Task: estimate the GGA-PBEsol result for the manganese iron osmium silicide Mn<sub>2</sub>FeOsSi<sub>8</sub> [I4/mmm] (remark: doubtful: the cell and its end members may not have kept one structure).
Answer: energy of mixing from MnFeSi4 and MnOsSi4 in the P4/mmm structure 9.730 meV/atom